Computed values

Ge3 O8 Si1 [P2/m, monoclinic] by optB88-vdW => electron effective mass 0.26 m_e
Al2 In2 S1 Se5 [C2, monoclinic] by PBEsol (remark: doubtful: the gap is so narrow that the bands may be inverted) => electron effective mass 0.06 m_e
Mg2GeSnN4 [Pc] by PBE => electron effective mass 0.19 m_e
Ba1 O6 Pb1 Sr1 Ti1 [Cm, monoclinic] by SCAN => electron effective mass 0.39 m_e
Ga1 In3 Se4 [Pm, monoclinic], atomically thin sheet, 2 layers by revPBE+D3(BJ) => electron effective mass 0.16 m_e
ZrNCl [R-3m], sheet, 2 layers by r²SCAN+rVV10 => electron effective mass 0.54 m_e
Al1 In1 S3 [R3c, rhombohedral] by PBE => electron effective mass 0.13 m_e
Ga2 S1 Se1 [P3m1, trigonal], atomically thin sheet, 4 layers by PBE+D3 (remark: doubtful) => electron effective mass 0.42 m_e